Simulation summary

A surface O atom (bonded to H and Si, and to Hf of the adsorbate; donating an H bond to O; 0.9 Å below the adsorbate-free surface's top heavy atom) beside reacted Hf(NEtMe)4 (turned into C12H33HfN4 (with H from the slab, on O)) on amorphous SiO2 with 4.1 OH per nm² (coverage 0.69 per nm²) was studied in r2SCAN+rVV10 (remark: one small patch, and a learned potential made the glass; the surface is metastable, as it has a lower form; other products may be lower), where its bonded O–H distance equals 0.98 Å, its bonded O–Si distance equals 1.64 Å, its length of the O-Hf bond to the adsorbed species equals 2.47 Å and its d(H···O) of the donated H-bond equals 1.85 Å.